rev-vdW-DF2 gives a two-dimensional (2D) nanosheet of ordered W₀.₅Mo₀.₅O₃ a CBM effective mass of 0.48 m_e.
GFN1-xTB (tight binding) predicts that monoclinic WMo₃S₆Se₂ in No. 8 (+1.5% biaxial strain in the (100) plane) (remark: doubtful: it relaxed to a cell whose proportions differ from the given one's by over 8%) has a CBM effective mass of 0.84 m_e.
r2SCAN meta-GGA predicts that cubic LiCaBr₃ in No. 221 has a CBM effective mass of 0.49 m_e.
DFT (PBE) gives orthorhombic TaSbO₅ in No. 63 a CBM effective mass of 0.46 m_e.
DFT (PBEsol) gives YSc2InN4 in P2/m a CBM effective mass of 0.27 m_e.
DFT (PBEsol) gives cubic tricesium hexafluoroaluminate (+2% uniaxial strain along [111]) a CBM effective mass of 0.43 m_e.
PBEsol+D3(BJ) predicts that rock-salt potassium bromide (at 4 GPa) has a CBM effective mass of 0.34 m_e. As measured, KBr (rock salt, Fm-3m) at ambient pressure has an electron mass of 0.71 m_e (polaron mass).
DFT-LDA gives rhombohedral In₄SiGe₃O₁₄ in No. 166 a CBM effective mass of 0.18 m_e.
DFT (PBEsol) predicts that hexagonal AuScO₂ in No. 194 (+3% biaxial strain in the (0001) plane, other dimensions held) has a CBM effective mass of 0.64 m_e.
LDA+U gives trigonal CdSiMoO₆ in No. 149 a CBM effective mass of 1.16 m_e.
r2SCAN meta-GGA predicts that tetragonal Ba₂TiSnO₆ in No. 123 (remark: doubtful) has a CBM effective mass of 0.73 m_e.
PW91 predicts that rhombohedral PdZnPb₂O₆ in No. 146 has a CBM effective mass of 1.50 m_e.